Simulation summary

According to DFT-r2SCAN, F3ORu [Immm, no. 71] has an E_form of -1.66 eV per atom.
At the DFT-r2SCAN level, K3Na3TcAs3O [P63mc] shows a magnetization M of 0.18 μB/atom.
According to r2SCAN+U, double perovskite Ba2CdO6W [Fm-3m, no. 225] has a G-modulus of 61 GPa and a modulus of elasticity in tension of 159 GPa.
According to DFT-PBE, TiBeC [P4/nmm] has a compression modulus of 221 GPa.